Crystal	Case	Theory	Remark	Δz_max of the film's O beyond its outermost cations [Å]
wurtzite-phase Al0.67Sc0.33N(0001) layer between two molybdenum (110) contacts held at the same potential	8 cation planes thick, ordered alloy with zigzag chains of the rarer cation, bcc Mo strained to fit the film, single domain, with 1/3 O added for each outermost cation at its top interface, polarized away from the top interface, at the interface that the polarization points away from	r2SCAN+rVV10	not checked against measurements; an interface reacted	1.88